DFT results

crystal	case	functional	remark	outward kinetic energy of the emitted oxygen atom far from the surface, estimated for a recoil of 8.18 eV [eV]	outward kinetic energy of the emitted oxygen atom far from the surface, estimated for a recoil of 9.473 eV [eV]
fluorinated bixbyite In2O3(111), with 3.4 bridging F per nm²	recoil ejection of O from the surface, kick along the outward normal to the O atom, which has 4 O-In bonds to the surface and lies 1.83 Å below the highest atom, 1.78 nm² cell at 0 K	r2SCAN molecular dynamics	not checked against measurements	0.38	1.86